First-principles data

GeAs2Te4 (space group R-3m), Sb substituting for Ge, 1 in 4; rVV10; substitution energy 0.4 eV
USb<sub>2</sub> (space group No. 129), phosphorus atom occupying an antimony lattice site (5-fold site), 1 of 16 replaced; LDA (remark: doubtful: it includes the strain energy of another functional's geometry); substitution energy -0.3 eV
TaPtCuZn (space group F-43m), Mn substituting for Pt, 1 in 8; HSE; substitution energy 4.0 eV
C15 TiCr<sub>2</sub>, manganese atom occupying a chromium lattice site, 1 of 16 replaced; r²SCAN; substitution energy -0.3 eV